First-principles data

crystal, space group, case, functional, remark, result
"Hf0.5Zr0.5O2:Ga (Pca2₁, 6.25% cation-site substitution, 1.56% of O sites vacant for charge balance)", -, "(001) film at 0% biaxial strain, one quasi-random Hf15Zr15Ga2O63 cell, lowest unconstrained path found for polarization reversal in 32 formula units", HSE06 on r2SCAN+rVV10 geometries, -, theoretical band gap (at the transition state) 5.14 eV
Si(100)-(2×1) with the dangling bond of every dimer atom saturated by one F, -, "surface F atom (bonded to Si, and to Al of the adsorbate; level with the adsorbate-free surface's top heavy atom) beside reacted AlMe2Cl (split into CH3AlClF (with F from the slab, on F) and CH3 (on Si)), coverage 0.85 per nm²", HSE06 ΔSCF on r2SCAN+rVV10 geometries, "its lab check passed, but had no case like this; other products may be lower", "core-level F 1s binding energy (from the vacuum level of the adsorbate-free surface, calibrated to one measured line) 693.31 eV"
wurtzite AlN, P63mc, "O_i center, charge -2, atom: O with 3 Al at 1.79 Å, part of the defect", PBEsol ΔSCF on r2SCAN geometries, such values missed their lab check, core-level O 1s binding-energy shift (relative to O on N's site at charge +1) -5.21 eV
Si-terminated C54-TiSi2(111) with one Ti atom 4.7 Å below the surface replaced by Rh, -, axes a < b < c, RPBE on rescaled rev-vdW-DF2 geometries, the same calculation in rev-vdW-DF2 missed its lab check on pure metals; the clean surface is partly reconstructed, "substitution energy (Rh taken from solid Rh, Ti returned to solid Ti) 0.70 eV"
amorphous InGaZnO4 of low density (5.24 g/cm³), -, "O atom (neighbours Zn at 1.81 Å (which has 3 O), Ga at 1.83 Å (4 O), In at 2.10 Å (4 O); 3.99 Å from the defect) at an O vacancy holding one H (charge +1; as H on metal; the missing O was bonded to 2 In and 1 Ga; nearest metals In at 2.0 Å, Ga at 2.0 Å, In at 2.1 Å, Ga at 3.0 Å and In at 3.5 Å)", r2SCAN, such values missed their lab check; a learned potential made the glass, quadrupole coupling C_Q of ¹⁷O 5.73 MHz; field-gradient asymmetry η 0.11
orthorhombic (Pca2_1) Hf0.5Zr0.5O2(111) ferroelectric capacitor with Ru(0001) electrodes at zero bias, -, "6 cation planes thick, ordered alloy, hcp Ru strained to fit the film, abrupt single-domain model, polarization counted from cubic fluorite", RPBE on r2SCAN+rVV10 geometries, the same calculation in r2SCAN+rVV10 missed its lab check; includes any change in the interface's bonding, change in the electron barrier on polarization switching (pointing away from the electrode minus toward it) -0.19 eV
amorphous TiO2 with 4.1 OH per nm², -, "reaction Ru(tmm)(CO)3 → Ru(tmm)(CO)2* + CO (Ru(tmm)(CO)3 = tricarbonyl(trimethylenemethane)ruthenium) at a full inhibitor layer of ethanol (bound by EtOH + OH* → C2H5O* + H2O; 4.1 per nm²), 1.46 nm² cell, gas at 10 Pa", transition-state theory on HSE06-D3(BJ)//r2SCAN+rVV10, not checked against measurements; one patch of a glass that a learned potential made; with estimated vibrations, "log10 of the net rate per site in s⁻¹, ignoring competing reactions (150 °C) -17.1; log10 of the net rate per site in s⁻¹, ignoring competing reactions (250 °C) -14.0; log10 of the net rate per site in s⁻¹, ignoring competing reactions (350 °C) -11.9"
SiHCl3 adsorbed on hydroxylated α-Al2O3(0001) with 15.3 × 10¹⁴ bridging OH per cm², -, "coverage 0.73 per nm², intact", r2SCAN+rVV10, -, deformation energy of the surface 0.02 eV; deformation energy of the adsorbate 0.02 eV; interaction energy of the deformed adsorbate and surface -0.52 eV; nonlocal dispersion term of the adsorption energy -0.27 eV; zero-point energy change on adsorption 0.01 eV; highest harmonic wavenumber of the adsorbate 2328 cm-1
gas-phase proton-transfer reaction ZnCl2 + CH3OH → Zn(CH3O)Cl + HCl, -, -, collision-limit rate theory on PW6B95-D3(BJ)//ωB97X-D3(BJ), "the same calculation in ωB97M-V missed its lab check on rates; no saddle was found, and the real rate may be far lower", "log10 of an upper bound on the rate constant in cm³ molecule⁻¹ s⁻¹ (100 °C, high-pressure limit) -22.6; log10 of an upper bound on the rate constant in cm³ molecule⁻¹ s⁻¹ (200 °C, high-pressure limit) -19.7; log10 of an upper bound on the rate constant in cm³ molecule⁻¹ s⁻¹ (300 °C, high-pressure limit) -17.8; log10 of an upper bound on the rate constant in cm³ molecule⁻¹ s⁻¹ (400 °C, high-pressure limit) -16.5"
reaction 13/3 Al(CH3)3(g) + TiF4(g) → Al3Ti(s) + 4/3 AlF3(g) + 13/2 C2H6(g), -, -, ωB97M-V with measured sublimation enthalpies and rev-vdW-DF2's formation energy of the solid, this method missed its lab check, reaction enthalpy at 298 K -4.55 eV
heavily tin-doped Si3Ge (P-4m2) with 12.5% germanium-site substitution (1.5×10²¹ cm⁻³), -, "ordered alloy, periodic array of neutral dopants, at the undoped r2SCAN lattice, no spin-orbit coupling", r2SCAN, not checked against measurements, shift of the valence band edge on doping (aligned at the host's cores) 0.054 eV; spectral weight kept by the valence band edge 97 %; share of the valence band edge on Sn 7.0 %; shift of the conduction band edge on doping (aligned at the host's cores) -0.016 eV; spectral weight kept by the conduction band edge 98 %; share of the conduction band edge on Sn 6.0 %
"the aqueous conversion of [Ge(C6H4O2)2(H2O)2] (octahedral, singlet, ligand bound by 4 phenolic O) to [Ge(C6H4O2)(C6H5O2)(OH)(H2O)] (trigonal bipyramidal, singlet, ligand bound by 3 phenolic O, protonated at phenolic O)", -, "balanced by liquid water; ligand, in any protonation state: catecholate", ωB97M-V/SMD//B3LYP-D4 with no outer waters, not checked against measurements, standard Gibbs energy change at 25 °C 11.7 kJ/mol
hR6-CaSi2, -, -, r2SCAN + Boltzmann transport, this method missed its lab check, "electron mean free path at 295 K, as ρλ over the phonon-limited resistivity (along a) 14.0 nm; electron mean free path at 295 K, as ρλ over the phonon-limited resistivity (along c) 27.8 nm; current-weighted electron mean free path at 295 K (along a) 16.1 nm; current-weighted electron mean free path at 295 K (along c) 31.8 nm"
nonpolar layered hexagonal AlN in which the layers are held flat and boron substitutes for 25% of the cations by filling neighboring basal layers in sequence, -, "stress-free, Al36B12N48 cell", LDA, not checked against measurements, energy relative to the wurtzite phase 509.1 meV per formula unit
2H-MoS2, -, "Cr_i center, in the growth that favours it most, with chemical potentials relative to the elements of -0.43 eV for Cr", r2SCAN+rVV10 with HSE06 band edges, a lower state may be missing; not checked against measurements, formation energy with Fermi level at valence band top (charge +2) 0.53 eV; formation energy with Fermi level at valence band top (charge +1) 0.73 eV; formation energy with Fermi level in mid gap 1.47 eV
breakdown of CH2C(C)C(C)CH already adsorbed on ruthenium (10-11) into CH2CC* and CHCC*, -, -, rev-vdW-DF2, -, C-C distance in the transition state (breaking bond) 2.05 Å; magnitude of the transition state's imaginary frequency (rigid slab) 520 cm-1; net Bader charge on the adsorbate in the transition state -1.55 e; zero-point correction to the forward barrier -0.09 eV